* fluorinated bixbyite Y$_{2}$O$_{3}$(111) surface (3.1 bridging F/nm²), surface Y atom (bonded to 5 O; 1.1 Å below the surface's top heavy atom; one of 3 alike): r2SCAN ΔSCF on r2SCAN+rVV10 geometries (remark: its lab check passed, but had no case like this; less sure for a transition metal in a compound) core-level Y 3d5/2 binding-energy shift (relative to the substrate's own line) 0.06 eV, initial-state part of the Y 3d5/2 shift (relative to the substrate's own line) 0.01 eV, final-state (screening) part of the Y 3d5/2 shift (relative to the substrate's own line) 0.05 eV